Simulation summary

tetragonal AgCuPd$_2$ [P4/mmm] | r²SCAN | absorption of a small sphere in water (400 to 700 nm) 22 μm²/μm³ | absorption of a small sphere in water (700 to 1350 nm) 5.4 μm²/μm³
orthorhombic Zn$_2$Y$_2$GeSi [Pmmn] | r²SCAN | reflectance (450 nm) 42 % | reflectance (550 nm) 50 % | reflectance (633 nm) 49 % | reflectance (650 nm) 48 %
triclinic Ba$_9$Nb$_2$OCN$_{10}$ [P$\bar{1}$] | r²SCAN | bulk over shear modulus 2.32 | longitudinal sound speed 4.13 km/s | transverse sound speed 2.16 km/s | mean sound speed 2.41 km/s | Debye temperature 262 K | minimum lattice thermal conductivity 0.63 W/(m K)
rhombohedral Al$_{13}$Mg$_{16}$ [R3m] | r²SCAN | mean Bader basin volume (Mg) 8.1 Å³ | mean Bader basin volume (Al) 33.7 Å³
monoclinic Y$_3$LaN$_4$ [P2/c] | r²SCAN | hole mass (along b) 0.58 m_e | hole mass (along [101]) 0.61 m_e | hole mass (along [10−1]) 0.70 m_e
Na2Ca3Br6Cl2 [R-3m] | r²SCAN+rVV10 | hole mass (in the ab plane) 5.0 m_e | hole mass (along c) 2.4 m_e
cubic Mn$_3$GeC [Pm$\bar{3}$m] | r²SCAN | quadrupole coupling size (Ge) 16.0 MHz | highest NQR line (Ge) 2.67 MHz | field gradient Vzz (C) 0.11 ×10²¹ V/m² | field gradient's asymmetry (C) 0.00
triclinic C$_2$H$_{13}$NO$_{12}$Se$_2$U [P$\bar{1}$] | r²SCAN+rVV10 shifted to the HSE06 gap | refractive index at long wavelengths 1.65 | electronic permittivity 2.74 | refractive index at 589 nm 1.67 | birefringence at long wavelengths 0.050 | birefringence at 589 nm 0.048 | Abbe number 48